Computed values

When Ca vacancy in Ca2Ti3O8 in C2/m is calculated with r2SCAN with HSE06 band edges (remark: further charges may be stable), the ε(3+/4+) − Ev is 0.65 eV, the Ec − ε(3+/4+) is 3.77 eV, the ε(2-/3+) − Ev is 1.37 eV and the Ec − ε(2-/3+) is 3.04 eV. When beta-GdH2 is calculated with r2SCAN, the distance between the nearest gadolinium and hydrogen atoms is 2.29 Å. We ran r2SCAN+rVV10 on the (010) surface of GeSiS3 in P21/c (ending in S over Ge) and found that its half the trace of the surface stress tensor (tensile positive) is -0.2 N/m. We ran r2SCAN with HSE06 band edges on Sr vacancy in SrSnV2O8 in C2/c (remark: further charges may be stable) and found that its ε(0/2+) − Ev is 0.87 eV, its Ec − ε(0/2+) is 3.98 eV, its ε(-/0) − Ev is 1.44 eV, its Ec − ε(-/0) is 3.42 eV, its ε(2-/-) − Ev is 1.63 eV and its Ec − ε(2-/-) is 3.23 eV.